Simulation summary

Q: What does PET-OMat-S (machine-learned potential) give for monoclinic Pt4Co2Ru2Fe (Cm)?
A: The shear modulus (Hill average) is 101.7 GPa, the Young's modulus (Hill average) is 220.0 GPa, the Poisson's ratio (Hill average) is 0.082, the longitudinal speed of sound in a polycrystal is 3.804 km/s, the transverse speed of sound in a polycrystal is 2.567 km/s and the elastic Debye temperature is 347.6 K.

Task: estimate the PET-OMat-S (machine-learned potential) result for monoclinic ordered Hg0.6Zn0.4S (Cm).
Answer: shear modulus (Hill average) 21.74 GPa, Young's modulus (Hill average) 57.75 GPa, Poisson's ratio (Hill average) 0.328, longitudinal speed of sound in a polycrystal 3.708 km/s, transverse speed of sound in a polycrystal 1.876 km/s and elastic Debye temperature 217.1 K

Q: What does PET-OMat-S (machine-learned potential) give for monoclinic Ga2SSe2 (Cc)?
A: The shear modulus (Hill average) is 18.18 GPa, the Young's modulus (Hill average) is 43.78 GPa, the Poisson's ratio (Hill average) is 0.204, the longitudinal speed of sound in a polycrystal is 3.368 km/s, the transverse speed of sound in a polycrystal is 2.054 km/s and the elastic Debye temperature is 229.8 K.

Q: What does PET-OMAD-S (machine-learned potential) give for L12 Ir3Hf (at 2 GPa)?
A: The shear modulus (Hill average) is 155.2 GPa, the Young's modulus (Hill average) is 393.5 GPa, the elastic constant C11 is 425.0 GPa, the elastic constant C12 is 210.8 GPa, the elastic constant C44 is 199.1 GPa and the Poisson's ratio (Hill average) is 0.268.